DFT results

| compound | symmetry | case | theory | remark | terrace-to-step segregation energy (lowest-energy site on each, positive for enrichment at steps) [eV] | change in step line energy upon W segregation from the terrace to the step edge [meV/Å] | log₁₀ of the step/terrace Boltzmann population ratio per site at 25 °C (lowest-energy site of each, dilute limit) | log₁₀ of the step/terrace Boltzmann population ratio per site at 200 °C (lowest-energy site of each, dilute limit) | log₁₀ of the step/terrace Boltzmann population ratio per site at 400 °C (lowest-energy site of each, dilute limit) |
|---|---|---|---|---|---|---|---|---|---|
| molybdenum | Im-3m | tungsten as a solute on the (110) face, W line density of one atom per 8.1 Å of ledge, unreconstructed vicinal (5 4 -1) face with ledges along [1-11] and terraces 11.5 Å across | RPBE on rescaled PBEsol geometries | not checked against measurements | 0.13 | -15 | 2.1 | 1.3 | 0.9 |